Calculated properties

- Ba3Cu2O5 (space group Immm), at 300 K: DFT-r2SCAN single-grain lattice thermal conductivity κ_l (a axis, 100 nm grain) 3.2 W m⁻¹ K⁻¹, intragrain lattice thermal conductivity along b for a grain size of 100 nm 3.7 W m⁻¹ K⁻¹, lattice thermal conductivity along the c axis within a single 100 nm grain 2.2 W m⁻¹ K⁻¹
- Ba2Ca2BiPO (space group I4mm), at 300 kelvin: r²SCAN+rVV10 median mean free path (MFP) of heat-conducting phonons 36 nm, thermal-conductivity-weighted median phonon group velocity 2.1 km s⁻¹, τ_median of heat-conducting phonons 17 ps